With r²SCAN, we obtain for a (310) slab of Zr<sub>3</sub>Zn<sub>2</sub>O (space group P4<sub>1</sub>32) a work function of 3.68 eV.
With r²SCAN, we obtain for Mg<sub>3</sub>ZnN (space group Pm-3m) an energy of the cheapest swap of two unlike atoms of 1.84 eV.